ZrHf₂S₃Se₃ (No. 156) / r2SCAN+D3(BJ) / CBM effective mass 0.61 m_e